First-principles data

formula, symmetry, system, theory, result
KErS₂, "P6₃/mmc, No. 194", -, PBEsol, lattice constant a 3.988 Å; lattice constant c 14.39 Å; density 4.533 g/cm³; mean distance to the nearest neighbour 2.825 Å
C6H14S5, C2, at 3 GPa, r²SCAN+D3(BJ), mean electron mass 1.06 m_e